Q: What does optPBE-vdW give for a neutral hydrogen interstitial defect (H(i)) in La6Ir2PtNi (R3, no. 146) (30-atom supercell, referenced to the pure elements) (remark: doubtful: it includes the strain energy of another functional's geometry)?
A: The E_form is -0.63 eV.

Q: What does AM05 give for a neutral silicon monovacancy (V(Si)) (site 5 of 5) in Ru8GeSi7 (P4/mmm, no. 123) (32-atom supercell, referenced to the pure elements) (remark: doubtful: it includes the strain energy of another functional's geometry)?
A: The E_form is 2.05 eV.

Q: What does r2SCAN meta-GGA give for a neutral mercury monovacancy (V(Hg)) (site 1 of 3) in CdHg3Zn2S6 (Cm, no. 8) (36-atom supercell, referenced to the pure elements) (remark: doubtful: it includes the strain energy of another functional's geometry)?
A: The E_form is 2.40 eV.

Q: What does vdW-DF give for a neutral strontium monovacancy (V(Sr)) in SrPdRhGe2 (I-4m2, no. 119) (25-atom supercell, referenced to the pure elements) (remark: doubtful: it includes the strain energy of another functional's geometry)?
A: The E_form is 2.83 eV.

Task: estimate the MS-B86bl result for neutral antisite sulfur on the tellurium sublattice (S(Te)) (site 1 of 4) in Pb5SnS2Te4 (Pm, no. 6) (24-atom supercell, referenced to the pure elements) (remark: doubtful: it includes the strain energy of another functional's geometry).
Answer: E_form 0.01 eV

Task: estimate the DFT-LDA result for neutral antisite indium on the tellurium sublattice (In(Te)) in In2STe2 (Fdd2, no. 43) (30-atom supercell, referenced to the pure elements) (remark: doubtful: it includes the strain energy of another functional's geometry).
Answer: E_form 1.32 eV

Q: What does DFT-LDA give for a neutral calcium monovacancy (V(Ca)) in Ca2LaN2 (R-3m, no. 166) (35-atom supercell, referenced to the pure elements) (remark: doubtful: it includes the strain energy of another functional's geometry)?
A: The E_form is 2.70 eV.

Task: estimate the HSE06 hybrid DFT result for a neutral oxygen interstitial defect (O(i)) in Si6CGe5 (C222, no. 21) (24-atom supercell, referenced to the pure elements) (remark: doubtful: it includes the strain energy of another functional's geometry).
Answer: E_form -1.94 eV